Calculated properties

At the SevenNet-l3i5 (machine-learned potential) level, ordered Sn₀.₇₅Ge₀.₂₅ (No. 115) shows an energy of mixing from Ge and Sn in the Fd-3m structure of 24.33 meV/atom.